With HSE06+D3, we obtain for CaBi2O4 [C2/m, No. 12] a calculated minimum direct band gap of 3.27 eV, a volumetric mass density of 7.55 g/cm³ and a decomposition energy ΔEd (compound minus competing phases) of 31 meV atom⁻¹.
With r²SCAN, we obtain for La4Ti2SnO12 [R-3, No. 148] a calculated minimum direct band gap of 4.00 eV.
With r2SCANh, we obtain for Ti3GeO8 [Amm2, No. 38] a calculated minimum direct band gap of 2.96 eV, a volumetric mass density of 4.74 g/cm³ and a decomposition energy ΔEd (compound minus competing phases) of 33 meV atom⁻¹.
Calculations on Bi2SiO5 [C2/c] with HSE06 yield a calculated minimum direct band gap of 4.16 eV and a volumetric mass density of 7.82 g/cm³.